AM05 predicts that a neutral O interstitial in CoPdNi2 (I-4m2) (32-atom cell) has a density of states within about 0.4 eV of the Fermi level of 1.316 states/eV per atom, a spin polarisation near the Fermi level of -64.75 % and a largest spin moment on one atom of 1.825 μB.
r2SCAN predicts that the (11-20) surface of HfTaVC2 (R3m) (6.2 Å film) has a density of states within about 0.2 eV of the Fermi level of 0.532 states/eV per atom.
PBEsol gives a Nb substitutional on Al (Nb_Al) (6-fold site) in theta-aluminium oxide (1 in 12) a substitution energy of 4.03 eV.
HSE06 gives a Sn substitutional on Zn (Sn_Zn) (site 2 of 2) in CdHg2Zn2Te5 (P1) (1 in 6) (remark: doubtful: it includes the strain energy of another functional's geometry) a substitution energy of 1.36 eV.
OFR2 predicts that MnPd4Cu4 (I4/mmm) has a density of states within about 0.2 eV of the Fermi level of 0.389 states/eV per atom, a spin polarisation near the Fermi level of -6.49 % and a largest spin moment on one atom of 3.792 μB.
HSE06 predicts that a neutral Sc-site vacancy (V_Sc) (site 1 of 3) in Sc3PTe (P-1) (30-atom cell) has a density of states within about 0.4 eV of the Fermi level of 0.534 states/eV per atom.
PBEsol predicts that MgLu2B6 (P6/mmm) has a density of states within about 0.4 eV of the Fermi level of 0.262 states/eV per atom, a shear modulus (Hill average) of 167.4 GPa, a Young's modulus (Hill average) of 380.6 GPa, an elastic constant C11 of 441.6 GPa, an elastic constant C12 of 57.41 GPa and an elastic constant C13 of 57.19 GPa.
PBEsol gives the (010) surface plane of TaNbAu2 (Cmm2) (6.3 Å film) a surface energy of 2.02 J/m².
r2SCAN gives Co5Al5Ga (Imm2) a volume of 12.1 Å³ per atom.
r2SCAN+SOC predicts that the (100) surface plane of BaCa2Au2 (I4/mmm) (9.6 Å film) (remark: doubtful) has a density of states within about 0.2 eV of the Fermi level of 0.693 states/eV per atom.
optPBE-vdW gives the (001) surface of PrNiGe2 (Cmcm) (4.2 Å film) a net magnetic moment of 0.64 μB per atom.
HSE06 predicts that Cd3Zn2Se3Te2 (Cm) has a mean distance from Te to its 4 nearest neighbours of 2.732 Å.